At the r2SCAN meta-GGA level, MgAlVO4(103) surface in Imma shows an E_surf of 1.77 J m⁻².